Calculated properties

compound & symmetry & system & theory & remark & result \\
\hline
Nb6CP2 & C2/m & V substituting for Nb (14-fold site), 1 in 18 & rMS-RPBEl & - & density of states within about 0.4 eV of the Fermi level 0.463 states/eV per atom \\
Mo2Re2S5Te3 & Pm & - & PET-MAD-S 1.6 (machine-learned potential) & doubtful: it includes the strain energy of another functional's geometry & formation energy -0.43 eV per atom \\